Crystal & Case & Theory & Remark & Result \\
\hline
the reaction RhCp(CO)* → Rh(Cp)* + CO* on Rh(111) & - & rev-vdW-DF2 & this method missed its lab check & ETS − EIS, with the adsorbed reactant as initial state 0.23 eV \\
decomposition of chemisorbed or physisorbed AlH2F to surface-bound AlH2 and F on Al/Ni-terminated NiAl(110) & - & r²SCAN+rVV10//rev-vdW-DF2 & the same calculation in rev-vdW-DF2 missed its lab check & ETS − EIS, with the adsorbed reactant as initial state 0.97 eV; transition-state energy relative to the gas-phase reactant -1.44 eV \\
ethylcyclopentadiene dehydrogenation (EtCpH* → EtCp* + H*) on Ni(111) & EtCpH: 1-ethylcyclopentadiene & r²SCAN+rVV10//rev-vdW-DF2 & the same calculation in rev-vdW-DF2 missed its lab check & ETS − EIS, with the adsorbed reactant as initial state 0.27 eV; transition-state energy relative to the gas-phase reactant -1.69 eV \\
the reaction HCN* → CN* + H* on Ru(10-15) & - & r²SCAN+rVV10//rev-vdW-DF2 & the same calculation in rev-vdW-DF2 missed its lab check & ETS − EIS, with the adsorbed reactant as initial state 0.31 eV; transition-state energy relative to the gas-phase reactant -2.63 eV \\
reaction AlH(Cp)* → AlH* + (Cp)* on Al-terminated Al3Ti(110) & - & optB88-vdW//rev-vdW-DF2 & the same calculation in rev-vdW-DF2 missed its lab check; the saddle has no imaginary mode on a rigid slab & ETS − EIS, with the adsorbed reactant as initial state 0.60 eV \\
CH2OH(a) → CH2(a) + OH(a) on the Si-terminated (111) surface of TiSi2 with the C54 structure & - & rev-vdW-DF2 & this method missed its lab check & ETS − EIS, with the adsorbed reactant as initial state 0.72 eV \\
the reaction Ir(C2H4)2(Cp)* → Ir(cyclo[CCHCHCHCH])(C2H4)2* + H* on Si-terminated IrSi(011) (axes b < a < c) & - & optB88-vdW//rev-vdW-DF2 & the same calculation in rev-vdW-DF2 missed its lab check; an adsorbed state has a lower form, perhaps behind a barrier & ETS − EIS, with the adsorbed reactant as initial state 0.67 eV \\
WF2* → WF* + F* on the Si-terminated tetragonal WSi2(112) surface & - & RPBE//rev-vdW-DF2 & - & ETS − EIS, with the adsorbed reactant as initial state 0.05 eV \\